Calculated properties

SrSn [Cmcm] by r2SCAN -> plasma frequency along the a axis 2.6 eV, Drude plasma frequency along b 1.7 eV, ħω_p,c 3.1 eV